Calculated properties

Within HSE06, interstitial B in Ta3N5 [Cmcm] (with the pure elements as reservoirs) (remark: a lower state may be missing; not checked against measurements) is found to have a formation energy with Fermi level in mid gap of -1.96 eV, a most stable charge with Fermi level in mid gap of 3 e and a formation energy with Fermi level at valence band top (charge +3) of -5.37 eV.

Within r2SCAN with HSE06 band edges, the point defect Co_i in monoclinic Ga2O3 (Δμi = 0 for all elements, relative to the elemental phases) (remark: a lower state may be missing; not checked against measurements) is found to have a formation energy with Fermi level in mid gap of 1.48 eV and a most stable charge with Fermi level in mid gap of 2 e.